| Compound | Symmetry | System | Functional | Remark | E_f [eV] |
|---|---|---|---|---|---|
| Ta2W2S7Te | P1 | V_S× defect (site 6 of 7), 24-atom cell, μ_i = μ_i(pure element) | PET-OMAD-S (machine-learned potential) | doubtful: it includes the strain energy of another functional's geometry | 3.4 |
| La2Ni3Ga2 | P21/m | Ni_Ga× defect, 28-atom cell, μ_i = μ_i(pure element) | MACE-MPA-0 (machine-learned potential) | - | 0.9 |
| Sr4GeS5 | I4 | S_Ge× defect, 40-atom cell, μ_i = μ_i(pure element) | mBEEF | doubtful: it includes the strain energy of another functional's geometry | 2.1 |
| Rb2Li2ZrTe4 | C2 | Li_Zr× defect, 36-atom cell, μ_i = μ_i(pure element) | GGA-PBEsol | - | 2.4 |
| Zr5Rh2Pt | Fmmm | neutral B interstitial, 32-atom cell, from the pure elements | r2SCAN+SOC | doubtful: it includes the strain energy of another functional's geometry | -0.2 |
| Ba2TiRuO6 | P4/mmm | neutral O vacancy (next to 2 Ru), 40-atom cell, from the pure elements | r2SCAN+D3(BJ)-ATM | doubtful: it includes the strain energy of another functional's geometry | 4.0 |
| CdZn3Te4 | P-4m2 | Cd_Te× defect (next to 4 Zn), 32-atom cell, μ_i = μ_i(pure element) | HSE | doubtful: it includes the strain energy of another functional's geometry | 3.9 |
| Ni2VPO7 | Cm | v_O× defect (site 1 of 5), 33-atom cell, μ_i = μ_i(pure element) | r2SCAN+rVV10 | - | 4.5 |
| MgCd3Zn2O6 | Pm | V_Cd× defect (site 3 of 3), 24-atom cell, μ_i = μ_i(pure element) | r2SCAN+D4 | - | 5.5 |
| PtPdTe3Se | - | V_Se× defect in a sheet, 24-atom cell, μ_i = μ_i(pure element) | HSE | doubtful: it includes the strain energy of another functional's geometry | 0.4 |
| Ti10CuSb5 | C2 | neutral H interstitial, 32-atom cell, from the pure elements | GGA-PBEsol | - | -0.5 |
| Ni9SiSb2 | P4/mmm | V_Sb× defect, 48-atom cell, μ_i = μ_i(pure element) | GGA-PBEsol | - | 2.0 |
| Hf3ZrSe6Te2 | P2/m | Hf_Te× defect, 24-atom cell, μ_i = μ_i(pure element) | HSE06+D3(BJ) | doubtful: it includes the strain energy of another functional's geometry | 3.8 |
| BaCa2Br6 | P-31m | V_Br× defect, 27-atom cell, μ_i = μ_i(pure element) | HSE | - | 4.3 |
| FePtNi | P4mm | V_Pt× defect (next to 5 Fe and 8 Pt), 24-atom cell, μ_i = μ_i(pure element) | GGA-PBEsol | - | 1.6 |
| SrAu2AgZn2 | P-3m1 | neutral Au interstitial, 36-atom cell, from the pure elements | HSE | doubtful: it includes the strain energy of another functional's geometry | 0.7 |
| ZnGeN2 | R3m | neutral Ge-on-Zn antisite, 28-atom cell, from the pure elements | GGA-PBEsol | - | 0.9 |
| Ga5AlAs2Sb4 | Cm | Sb_As× defect (next to 2 Al and 2 Ga), 36-atom cell, μ_i = μ_i(pure element) | vdW-DF2 | doubtful: it includes the strain energy of another functional's geometry | 0.8 |
| KLiCu2Cl4 | I222 | neutral Li-on-Cu antisite, 32-atom cell, from the pure elements | PET-OMat-S (machine-learned potential) | - | -2.3 |
| CsPH | P1 | V_H× defect (3-fold site), 36-atom cell, μ_i = μ_i(pure element) | vdW-DF-cx | doubtful: it includes the strain energy of another functional's geometry | 0.7 |
| Cu6Zn6In | C2/m | In_Cu× defect (site 2 of 2), 26-atom cell, μ_i = μ_i(pure element) | r²SCAN | doubtful | 1.3 |
| Au3SnSb2 | I4/mmm | neutral Au vacancy (next to 2 Sb and 4 Sn), 30-atom cell, from the pure elements | MACE-MPA-0 (machine-learned potential) | - | 0.8 |
| CaH2O2 | P-3m1 | V_O× defect, 45-atom cell, μ_i = μ_i(pure element) | SevenNet-l3i5+D3(BJ) (machine-learned potential) | - | 4.4 |
| Ba2Bi2O2Te3 | C2/m | V_Ba× defect, 27-atom cell, μ_i = μ_i(pure element) | GGA-PBEsol | - | 6.6 |
| YPt9Ga2 | P4/mmm | V_Pt× defect (site 4 of 4), 24-atom cell, μ_i = μ_i(pure element) | HSE | doubtful: it includes the strain energy of another functional's geometry | 1.5 |
| SrAuBi | P63/mmc | V_Au× defect, 24-atom cell, μ_i = μ_i(pure element) | r²SCAN | doubtful | 0.5 |
| La3ZnO | Imma | La_Zn× defect, 30-atom cell, μ_i = μ_i(pure element) | GGA-PBEsol | - | 1.0 |
| SmBi2O4Br | P4/mmm | H_i× defect, 32-atom cell, μ_i = μ_i(pure element) | GGA-PBEsol | - | 0.2 |
| BeAs2 | P21/c | V_As× defect (site 3 of 4), 48-atom supercell, As-rich conditions | PET-OMat-S (machine-learned potential) | - | 2.6 |
| HfNbCSn | P-3m1 | V_Hf× defect, 32-atom cell, μ_i = μ_i(pure element) | HSE | doubtful: it includes the strain energy of another functional's geometry | 4.3 |
| BaCo2Ga9 | P6/mmm | Ga_Co× defect, 24-atom cell, μ_i = μ_i(pure element) | SevenNet-l3i5 (machine-learned potential) | - | 1.9 |
| La2ScTe2S2 | I4/mmm | N_i× defect, 35-atom cell, μ_i = μ_i(pure element) | r²SCAN | doubtful | -2.2 |